First-principles data

Task: estimate the DFT-r2SCAN result for Rb₃Li₂F₆ [Fmmm, orthorhombic].
Answer: formation energy from the elements -2.70 eV atom⁻¹

Task: estimate the DFT-r2SCAN result for PbLaO [P4/nmm, tetragonal].
Answer: formation energy from the elements -2.35 eV atom⁻¹